We ran DFT (r2SCAN) on the 193Ir Mössbauer spectrum of RhIr2Sn4 (#166) and found that its isomer shift against Ir metal (Ir) is 0.06 mm/s. We ran DFT (r2SCAN) on Tb3Zn11 (#71) and found that its reflectance (450 nm) is 58 %, its reflectance (550 nm) is 55 %, its reflectance (633 nm) is 63 % and its reflectance (650 nm) is 63 %. When YSiBO5 (#144) is calculated with DFT (r2SCAN), the bulk modulus is 170 GPa. We ran DFT (r2SCAN) on SrAu3Ga3 (#59) and found that its states at the Fermi level per eV per atom of its element (Sr 4d) is 0.34, its states at the Fermi level per eV per atom of its element (Au 5d) is 0.089, its states at the Fermi level per eV per atom of its element (Ga 4s) is 0.10 and its states at the Fermi level per eV per atom of its element (Ga 4p) is 0.37. When barium pyrosulfate (#2) is calculated with hybrid DFT (HSE06), the computed band gap is 7.0 eV. We ran DFT (r2SCAN) on Ti3In (I4/mmm) and found that its log moment slope with log volume is 2.53 and its hydrostatic bulk modulus is 105 GPa. We ran r2SCAN+rVV10 on C11H10N2 (#2) and found that its elastic constant (C45) is -2.0 GPa, its elastic constant (C46) is 1.6 GPa and its elastic constant (C56) is -0.7 GPa. We ran DFT (r2SCAN) on Ca2IrPd3Ga4 (#115) and found that its states at Fermi level with spin-orbit coupling is 0.40 per eV per atom.